Hf$_{8}$VMo (space group P2$_{1}$/m), 2/2 superlattice by r2SCAN => mean density of states in a window of roughly ±0.4 eV centred on E$_{F}$ 0.886 states/eV per atom, spin polarization ratio near the Fermi energy -4.67 %, maximum atom-resolved spin moment 2.107 μ_B
CaMnSbH (space group P4/nmm) by PBEsol (remark: not the ground state) => mean density of states in a window of roughly ±0.4 eV centred on E$_{F}$ 0.454 states/eV per atom, spin polarization ratio near the Fermi energy -18.16 %, maximum atom-resolved spin moment 2.122 μ_B
HfNi4Ag (space group F-43m) by mBEEF => mean density of states in a window of roughly ±0.4 eV centred on E$_{F}$ 0.671 states/eV per atom
Y$_{4}$PdAuPb$_{2}$ (space group P$\bar{1}$), 2/2 superlattice by PBEsol => mean density of states in a window of roughly ±0.4 eV centred on E$_{F}$ 0.655 states/eV per atom
CaLaCu$_{2}$Si$_{4}$ (space group Amm2) by LDA => mean density of states in a window of roughly ±0.4 eV centred on E$_{F}$ 0.324 states/eV per atom
orthorhombic W$_{2}$C by r2SCAN => mean density of states in a window of roughly ±0.4 eV centred on E$_{F}$ 0.460 states/eV per atom
HfVSe$_{4}$ (space group P$\bar{3}$m1), 2/2 superlattice by r2SCAN+D3(BJ) => mean density of states in a window of roughly ±0.4 eV centred on E$_{F}$ 0.400 states/eV per atom, spin polarization ratio near the Fermi energy 73.99 %, maximum atom-resolved spin moment 1.467 μ_B
UCo$_{4}$Sn (space group F$\bar{4}$3m) by HSE06 => mean density of states in a window of roughly ±0.4 eV centred on E$_{F}$ 0.511 states/eV per atom
PdCuIn$_{2}$Bi (space group P3m1) by PBEsol => mean density of states in a window of roughly ±0.4 eV centred on E$_{F}$ 0.387 states/eV per atom
MgCdTe2 (space group P-3m1), 3 + 3 superlattice by SG4 => mean density of states in a window of roughly ±0.4 eV centred on E$_{F}$ 0.161 states/eV per atom
Hf$_{2}$IrPdSi$_{2}$ (space group P2$_{1}$/c), 2/2 superlattice by HSE06 => mean density of states in a window of roughly ±0.4 eV centred on E$_{F}$ 0.318 states/eV per atom
La$_{2}$Rh$_{2}$Pd$_{2}$BiSbAs$_{2}$ (space group P4mm), 1/1 superlattice by MS2 => mean density of states in a window of roughly ±0.4 eV centred on E$_{F}$ 0.419 states/eV per atom
Al$_{2}$SnBi$_{2}$ (space group I4/mmm) by LDA => mean density of states in a window of roughly ±0.4 eV centred on E$_{F}$ 0.545 states/eV per atom
TiAuGeSi (space group P4/nmm) by revTPSS => mean density of states in a window of roughly ±0.4 eV centred on E$_{F}$ 0.510 states/eV per atom
Zr$_{3}$Pb (space group P6$_{3}$/mmc) by optB88-vdW => mean density of states in a window of roughly ±0.4 eV centred on E$_{F}$ 1.042 states/eV per atom
VPt (space group P4/mmm) by PBEsol => mean density of states in a window of roughly ±0.4 eV centred on E$_{F}$ 0.816 states/eV per atom
FeCo$_{4}$ (space group I4/m) by r2SCAN => mean density of states in a window of roughly ±0.4 eV centred on E$_{F}$ 0.722 states/eV per atom, spin polarization ratio near the Fermi energy -65.76 %, maximum atom-resolved spin moment 2.785 μ_B
HfMn4Zn (space group F-43m) by r2SCAN => mean density of states in a window of roughly ±0.4 eV centred on E$_{F}$ 1.135 states/eV per atom, Poisson's ratio from the Hill-averaged bulk and shear moduli 0.339, aggregate compressional wave velocity V$_{P}$ 5.675 km s⁻¹, polycrystalline transverse sound velocity 2.803 km s⁻¹, Θ$_{D}$ (elastic) 401.4 K
Zr$_{6}$PtPd (space group Pm$\bar{3}$) by r2SCAN+rVV10 => mean density of states in a window of roughly ±0.4 eV centred on E$_{F}$ 1.057 states/eV per atom
TaFe2Ni2Zn (space group Imm2), 1 + 1 superlattice by PBEsol => mean density of states in a window of roughly ±0.4 eV centred on E$_{F}$ 1.022 states/eV per atom, spin polarization ratio near the Fermi energy -25.94 %, maximum atom-resolved spin moment 1.423 μ_B, magnetocrystalline anisotropy energy (MAE, easy axis positive) 0.128 meV/atom, uniaxial magnetocrystalline anisotropy constant K$_{u}$ (positive for easy axis) 1.706 MJ/m³, M$_{orb}$ for the most magnetic atomic species 0.055 μ_B
Fe$_{3}$Si (space group Pm$\bar{3}$n) by PBEsol => mean density of states in a window of roughly ±0.4 eV centred on E$_{F}$ 0.830 states/eV per atom, spin polarization ratio near the Fermi energy 2.18 %, maximum atom-resolved spin moment 2.026 μ_B, magnetocrystalline anisotropy energy (MAE, easy axis positive) 0.000 meV/atom, uniaxial magnetocrystalline anisotropy constant K$_{u}$ (positive for easy axis) 0.000 MJ/m³, M$_{orb}$ for the most magnetic atomic species 0.041 μ_B [expt.: Fe3Si (D0_3 (AlFe3 type), Fm-3m): magnetic anisotropy constant = 0.0108 MJ/m³ (0 K); Fe3Si (DO3, Fm-3m): ordered moment = 2.2 μB (for Fe, B site)]
In$_{2}$SeS (space group P4/mmm), 1/1 superlattice by LDA (VWN) => mean density of states in a window of roughly ±0.4 eV centred on E$_{F}$ 0.443 states/eV per atom
Cr3Si-type Nb$_{3}$Sb by PBEsol => mean density of states in a window of roughly ±0.4 eV centred on E$_{F}$ 0.746 states/eV per atom
MnCrS$_{4}$ (space group P$\bar{6}$m2), 1/1 superlattice by rev-vdW-DF2 => mean density of states in a window of roughly ±0.4 eV centred on E$_{F}$ 0.338 states/eV per atom, spin polarization ratio near the Fermi energy 62.41 %, maximum atom-resolved spin moment 1.131 μ_B
NbSe (space group P-6m2) by r2SCAN => mean density of states in a window of roughly ±0.4 eV centred on E$_{F}$ 0.637 states/eV per atom
LaSc2Si (space group Cmcm) by HSE06 => mean density of states in a window of roughly ±0.4 eV centred on E$_{F}$ 0.919 states/eV per atom
VMoNi$_{4}$ (space group Pmmm), 1/1 superlattice by r2SCAN+rVV10 => mean density of states in a window of roughly ±0.4 eV centred on E$_{F}$ 0.748 states/eV per atom
Nb$_{6}$CoRh (space group Pm$\bar{3}$), 1/1 superlattice by r2SCAN+rVV10 => mean density of states in a window of roughly ±0.4 eV centred on E$_{F}$ 0.869 states/eV per atom
TiAg (space group Pmma) by LDA (VWN) => mean density of states in a window of roughly ±0.4 eV centred on E$_{F}$ 1.355 states/eV per atom, spin polarization ratio near the Fermi energy -1.08 %
WB2 (space group R-3m) by PBEsol+SOC => mean density of states in a window of roughly ±0.4 eV centred on E$_{F}$ 0.157 states/eV per atom
VMoMnGe (space group F$\bar{4}$3m) by TM (remark: not the ground state; doubtful) => mean density of states in a window of roughly ±0.4 eV centred on E$_{F}$ 0.646 states/eV per atom, spin polarization ratio near the Fermi energy -49.87 %, maximum atom-resolved spin moment 1.883 μ_B
Hf$_{6}$CN (space group P312) by HSE06 => mean density of states in a window of roughly ±0.4 eV centred on E$_{F}$ 0.426 states/eV per atom